Within r2SCAN+rVV10, the band of the symmetric C-H stretch of CH3 bonded to Si (3 modes per cell) at the reacting site before the step O-H* + HfCl4 → O-HfCl3* + HCl on α-cristobalite SiO2(101) with 2.4 OSiMe3 and 2.4 OH per nm² (1.6 nm² cell) (remark: such values missed their lab check in r2SCAN+rVV10; one of several forms of this termination) is found to have an ω_harm (intensity-weighted mean) of 3018 cm^-1, a ν_anh (Morse estimate) of 2891 cm^-1 and a harmonic wavenumber after deuteration (H → D) of 2169 cm^-1.